{"formula": "α-Mn2V2O7", "sg": "P-1", "xc": "r2SCAN+U", "mean Bader charge on manganese atoms [e]": 1.64, "mean Bader charge on vanadium atoms [e]": 2.30, "mean Bader charge on oxygen atoms [e]": -1.13}
{"formula": "intermetallic Y₃RhGa₃", "sg": "C2/m, No. 12", "xc": "DFT-r2SCAN", "imaginary part of the dielectric constant due to interband transitions at 3 eV": 9.4, "imaginary part of the dielectric constant due to interband transitions at 5 eV": 8.3}
{"formula": "CaYGa4", "sg": "P6/mmm", "xc": "DFT-r2SCAN", "mean imaginary dielectric constant ε₂ due to interband transitions at wavelengths of 800 to 2500 nm": 19}
{"formula": "delafossite CuTaN2", "sg": "R-3m", "xc": "DFT-r2SCAN", "bulk elastic modulus [GPa]": 220}
{"formula": "rubidium strontium platinum oxide (Rb₃Sr₂PtO₆)", "sg": "C2/m, No. 12", "xc": "r2SCAN shifted to the HSE06 gap", "RI at 589 nm (vibration direction 51° from a)": 0.95, "refractive index n along [010] at λ = 589 nm": 1.79, "refractive index n for 589 nm light polarised at 33° to the c axis": 1.93}
{"formula": "CdGa2Te2Se2", "sg": "C2", "xc": "r2SCAN+rVV10", "elastic tensor component C46 [GPa]": 0.5}
{"formula": "BiGeSbO6", "sg": "P312", "xc": "DFT-r2SCAN", "elastic tensor component C11 [GPa]": 307, "elastic tensor component C12 [GPa]": 138, "elastic tensor component C13 [GPa]": 101, "elastic tensor component C33 [GPa]": 191, "elastic tensor component C44 [GPa]": 77.2, "elastic tensor component C15 [GPa]": 27.0}
{"formula": "lithium azide (LiN₃)", "sg": "C2/m, No. 12", "xc": "DFT-r2SCAN", "elastic tensor component C11 [GPa]": 73.2, "elastic tensor component C12 [GPa]": 21.1, "elastic tensor component C13 [GPa]": 15.4, "elastic tensor component C22 [GPa]": 58.6, "elastic tensor component C23 [GPa]": 21.3, "elastic tensor component C33 [GPa]": 151}
{"formula": "strontium hafnium arsenide (SrHf₃As₄)", "sg": "P6₃/mmc, No. 194", "xc": "DFT-r2SCAN", "real part of the relative permittivity at 633 nm": 8.5, "ε2 at 633 nm": 9.3}
{"formula": "Y2ReC2", "sg": "Pnma", "xc": "DFT-r2SCAN", "mean Y Bader volume [Å^3]": 14.9, "mean Re Bader volume [Å^3]": 23.2, "mean C Bader volume [Å^3]": 15.1}
{"formula": "huntite-type yttrium ferroborate", "sg": "R32, No. 155", "xc": "r2SCAN+U", "electron effective mass mn* (density of states) [m_0]": 20, "effective conduction band density of states (300 K) [cm^-3]": 2.3e+21, "energy distance to the next-lowest conduction band with the same spin orientation [eV]": 0.00, "hole mass [m_0]": 3.6, "mdh* [m_0]": 3.6, "Nv at 300 K [cm^-3]": 1.7e+20}
{"formula": "intermetallic MgZr₆Rh₅", "sg": "Immm, No. 71", "xc": "DFT-r2SCAN", "hyperbolic window width [eV]": 0.00, "mean imaginary dielectric constant ε₂ due to interband transitions at wavelengths of 800 to 2500 nm": 51}
{"formula": "intermetallic CaNi₄Ga₄", "sg": "P4₂/nmc, No. 137", "xc": "DFT-r2SCAN", "mean Bader charge on calcium atoms [e]": 1.40, "mean Bader charge on nickel atoms [e]": -0.41, "mean Bader charge on gallium atoms [e]": 0.06}
{"formula": "intermetallic Y₃Pd₇Au₂", "sg": "R3̄m, No. 166", "xc": "DFT-r2SCAN", "smallest palladium–palladium separation d_min [Å]": 2.66, "nearest-neighbour Pd–Au distance [Å]": 2.77, "nearest-neighbour Y–Pd distance [Å]": 3.04, "nearest-neighbour Y–Au distance [Å]": 3.11}
{"formula": "Na₂Cd₂TeO₆", "sg": "C2/m, No. 12", "xc": "r2SCAN+SOC", "spin-orbit-induced spin splitting in the valence band [meV]": 0.00, "linear spin-splitting coefficient for holes [eV Å]": 0.00, "CB spin splitting [meV]": 0.00, "k-linear conduction-band spin-splitting coefficient [eV Å]": 0.00}
{"formula": "C₁₄H₁₀BrNO₂", "sg": "Cc, No. 9", "xc": "r2SCAN+rVV10", "electron effective mass [m_0]": 15.00}
{"formula": "vanadium fluoride (V₆F₁₃)", "sg": "P1̄, No. 2", "xc": "DFT-HSE06", "calculated band gap [eV]": 0.37}
{"formula": "intermetallic NiPt", "sg": "Pmc2₁, No. 26", "xc": "DFT-HSE06", "calculated band gap [eV]": 0.00, "experiment": "Pt0.5Ni0.5 (alloy, disordered fcc, Fm-3m): band gap 0 eV (a metal, no gap)"}
{"formula": "zinc zirconium nitride (ZnZr₄N₃)", "sg": "P6₃/mmc, No. 194", "xc": "DFT-r2SCAN", "position of the reflectivity dip [nm]": 580, "reflectance R(λ_dip) [%]": 57}
{"formula": "RbPN₂", "sg": "C2/c, No. 15", "xc": "DFT-r2SCAN", "nearest-neighbour P–N distance [Å]": 1.66, "nearest-neighbour Rb–N distance [Å]": 3.14}
{"formula": "palladium cadmium hydride (Pd₃CdH)", "sg": "Pm3̄m, No. 221", "xc": "DFT-r2SCAN", "imaginary part of the dielectric constant due to interband transitions at 3 eV": 8.9, "imaginary part of the dielectric constant due to interband transitions at 5 eV": 3.5}
{"formula": "intermetallic GdFe₄Al₈", "sg": "I4/mmm, No. 139", "case": "gadolinium-155 Mössbauer spectra", "xc": "DFT-r2SCAN", "δ(Gd) relative to the SmPd₃ source [mm/s]": 0.44, "nuclear quadrupole coupling constant of gadolinium [mm/s]": 3.57, "Vzz(Gd) [×10²¹ V/m²]": 8.12, "asymmetry parameter of the electric field gradient at Gd": 0.00}
{"formula": "IrAl6Ge2", "sg": "P-62m", "case": "193Ir Mössbauer spectrum", "xc": "DFT-r2SCAN", "chemical isomer shift of Ir relative to iridium metal [mm/s]": 1.06}
{"formula": "ordered NiTe₀.₅Se₀.₅", "sg": "Amm2, No. 38", "xc": "DFT-r2SCAN", "E_form [eV per atom]": -0.15}